Simulation summary

Compound; Space group; System; Method; Remark; Result
NaTlMnH6; F-43m; -; rSCAN; not the ground state; electron effective mass 0.42 m_e
SnCaTeO6; P312, no. 149; under uniaxial strain of +1% in the [1-100] direction; RS-DDH; -; calculated band gap 5.64 eV
MnZrO4; P21/c, no. 14; under 6 GPa; HSE06; -; calculated band gap 2.51 eV
silver tricyanomethanide; Ima2, no. 46; (010) in-plane biaxial strain of +1.6%; rev-vdW-DF2; -; volume 15.3 Å³/atom
Cd2SnPb2Se5; I4mm, no. 107; -; r2SCAN; -; volume 26.8 Å³/atom
In7AlSb8; Amm2; -; r2SCAN; doubtful: the gap is so narrow that the bands may be inverted; electron effective mass 0.02 m_e
InPt4Fe3; Pmmm, no. 47; -; PBEsol+DMFT; -; calculated band gap 0.00 eV
SnHfSe4; P-1, no. 2; P-1 ordering, 58% unlike pairs; rVV10; -; volume 27.2 Å³/atom
SrLi2SiTe4; P-421m; -; r2SCAN; -; formation energy -0.71 eV/atom
MnAg2I6; Fm-3m, no. 225; -; optB86b-vdW; -; calculated band gap 0.00 eV
NiTa7; Im-3m, no. 229; -; PET-OMat-S (machine-learned potential); -; lowest optical phonon at the zone centre (negative if imaginary) 65.74 cm⁻¹
ScBiAg2Se4; Amm2, no. 38; -; HSE06; -; "onset of strong absorption (10 per μm) 2.283 eV; reflectance at 589 nm 33.44 %; refractive index at 589 nm 3.724; extinction coefficient at 589 nm 0.256; refractive index at 193 nm 1.565; extinction coefficient at 193 nm 1.671"
InAgCdMgS4; Cm, no. 8; -; MS0; -; "onset of strong absorption (10 per μm) 3.287 eV; reflectance at 589 nm 17.69 %; refractive index at 589 nm 2.438; extinction coefficient at 589 nm 0.170; refractive index at 193 nm 2.209; extinction coefficient at 193 nm 1.270"
bismuth antimonate; I41/amd, no. 141; in the BiVO4 lattice; LDA; -; calculated band gap 2.30 eV
4H-GeC; P63mc; -3% uniaxial strain along [0001]; r2SCAN; -; static dielectric constant 10.4
AgCdTi4; Pmmn, no. 59; -; MACE-MPA-0 (machine-learned potential); -; lowest optical phonon at the zone centre (negative if imaginary) 61.27 cm⁻¹
WCrPb2O6; Fm-3m, no. 225; under uniaxial strain of +0.8% in the [110] direction; HSE06; -; largest spin moment on one atom 2.665 μB
Al6CrZr; P4/mmm, no. 123; -; r2SCAN; doubtful; volume 16.1 Å³/atom
Lu4AgLi3Se8; P-3m1, no. 164; -; optPBE-vdW; doubtful; electron effective mass 0.53 m_e
C16H16N2S4; P-1, no. 2; -; rVV10; -; formation energy -0.06 eV/atom
BaCaBiBr; R-3m; -4.5% uniaxial strain along [1-100]; WC; -; hole mass (harmonic mean over directions) 1.045 m_e
TiWSeS3; -; 2D sheet; HSE12s; -; calculated band gap 0.00 eV
Pd2AgCu2In; P-6m2; at 4 GPa; r2SCAN; -; volume 14.8 Å³/atom
Li2IrMg; I4/mmm, no. 139; -; PET-OMat-S (machine-learned potential); -; volume 14.7 Å³/atom
TaPb2O4; I4/mmm, no. 139; -; RPA@r²SCAN; -; formation energy -1.87 eV/atom
ZnNiFe2N; P4/mmm, no. 123; -; PBEsol; -; "lattice constant a 3.709 Å; lattice constant c 3.770 Å; density 7.995 g/cm³; mean distance to the nearest neighbour 2.014 Å"
Ga6InN4As3; R3m, no. 160; (0001) in-plane biaxial strain of -0.5%; rev-vdW-DF2; -; density of states within about 0.4 eV of the Fermi level 0.114 states/eV per atom
Ti6IrBi; Pm-3; -; PET-OMat-S (machine-learned potential); -; bulk modulus 134 GPa
Ag2SiTe3; Imm2; +0.75% uniaxial strain along [100]; PBEsol; -; "energy relative to the unstrained cell 0.185 meV/atom; uniaxial stress, positive in tension 0.282 GPa"
WOCl2; C2/m; at 3 GPa; rev-vdW-DF2; -; volume 17.7 Å³/atom
MgCd3S3Se; Amm2, no. 38; -; r2SCAN; -; electron effective mass 0.17 m_e
MoFeCoGe; F-43m; -; RPA@PBEsol; doubtful: it includes the strain energy of another functional's geometry; formation energy 0.05 eV/atom